Simulation summary

We ran rev-vdW-DF2 on Nowotny–Juza LiZnP (under uniaxial strain of -1% in the [001] direction) and found that its energy relative to the unstrained cell is 0.567 meV/atom and its uniaxial stress, positive in tension is -1.106 GPa.
We ran r²SCAN+rVV10 on antifluorite Mg2Si (under uniaxial strain of +1.5% in the [001] direction) and found that its energy relative to the unstrained cell is 1.765 meV/atom and its uniaxial stress, positive in tension is 1.796 GPa.
When half-Heusler ScNiSb (+2.25% biaxial strain in (001), no Poisson relaxation) is calculated with DFT (PBEsol), the energy relative to the unstrained cell is 14.84 meV/atom and the mean in-plane stress, positive in tension is 5.598 GPa.
We ran GFN1-xTB (tight binding) on PtS (P42/mmc) (under uniaxial strain of +3% in the [001] direction) (remark: doubtful: it relaxed to a cell whose proportions differ from the given one's by over 8%) and found that its energy relative to the unstrained cell is 4.303 meV/atom and its uniaxial stress, positive in tension is 2.314 GPa.
We ran optB86b-vdW on rutile GeO2 (biaxially strained by +3% in the (100) plane) and found that its energy relative to the unstrained cell is 19.20 meV/atom and its mean in-plane stress, positive in tension is 10.98 GPa.
We ran SCAN on Pb2SnS2Se (I4/mmm) (-0.75% biaxial strain in the (001) plane) and found that its energy relative to the unstrained cell is 1.679 meV/atom and its mean in-plane stress, positive in tension is -1.159 GPa.
When 3C-SiC (F-43m) (-2% uniaxial strain along [110]) is calculated with Vashishta (force field), the energy relative to the unstrained cell is 4.459 meV/atom and the uniaxial stress, positive in tension is -6.930 GPa.
When zinc-blende BP (F-43m) (-3% biaxial strain in the (001) plane) is calculated with GFN1-xTB (tight binding), the energy relative to the unstrained cell is 24.36 meV/atom and the mean in-plane stress, positive in tension is -11.37 GPa.